DFT results

* bare TiN(100) against amorphous SiO2 terminated by 4.1 OH per nm², initial uptake of WF6 after the inhibitor (dimethylamino)trimethylsilane (100 Pa; a full layer wherever it stays), precursor pressure at the surface 10 Pa: transition-state theory on r²SCAN+rVV10 (no better than guessing on published processes) (remark: this method missed its lab check on sticking probabilities; first steps on ideal surfaces, not a film's selectivity; one patch of a glass that a learned potential made; the limits are for a further step that takes 1 s or no time; the slab has a lower form; this approach missed its lab check on selectivity) lower limit of log10 of the uptake rate on TiN(100) over that on SiO2 at 250 °C 9.7, upper-bound log10 uptake-rate ratio TiN(100)/SiO2 at 250 °C 16.7